First-principles data

Crystal, System, Functional, Remark, Result
clean GaAs(110) surface, "reaction SiH4(g) → SiH3* + H* (dissociative adsorption; SiH3 goes to the As atom and H to the Ga atom) at two bonded surface atoms (bare Ga and bare As), 1.35 nm² cell", HSE06-D3(BJ)//r2SCAN+rVV10, r2SCAN+rVV10 missed its lab check on barriers; a lower path may exist, "energy barrier measured from the adsorbed state 1.21 eV; energy of the transition state above the separated reactants 0.74 eV; reverse barrier 1.58 eV; overall activation energy, largest rise from any state to a later one 1.21 eV"
"otherwise H-covered Si(001)-2×1, with its top three layers of Ge", "reaction Cl* + H* → HCl(g) (recombinative desorption; both atoms leave one Ge atom) with both atoms from the first of two neighbouring top atoms that aren't dimerised (GeH-Cl and GeH-H), 2.36 nm² cell", ωB97M-V//r2SCAN+rVV10 with a CCSD(T) cluster correction, r2SCAN+rVV10 missed its lab check on barriers, E_act 2.10 eV; reverse barrier from the adsorbed products 0.73 eV